Calculated properties

tetragonal Ta₅NbSb₂ (tantalum niobium antimonide) in No. 115, biaxially strained by -2% in the (001) plane by r²SCAN → volume 17.8 A^3/atom
zinc-blende AlSb, biaxially strained by +1.6% in the (001) plane by PBEsol+D3(BJ)-ATM → strain-induced change in total energy 3.575 meV/atom, mean in-plane normal stress in the tension-positive convention 1.242 GPa